DFT results

Within PET-OMat-S (machine-learned potential), cesium monoantimonide (CsSb) (P63/mmc, no. 194) is found to have an energy relative to the P212121 structure of 817.7 meV/atom. tellurium(IV) oxide (TeO2) (P43212, no. 96) was studied in PBE+D3(BJ) (remark: doubtful: it includes the strain energy of another functional's geometry), where its energy relative to the P212121 structure equals -10.70 meV/atom. germanium(II) fluoride (GeF2) (P42/mnm, no. 136) was studied in PET-OMat-S (machine-learned potential) (remark: doubtful: it includes the strain energy of another functional's geometry), where its energy relative to the P212121 structure equals 126.0 meV/atom.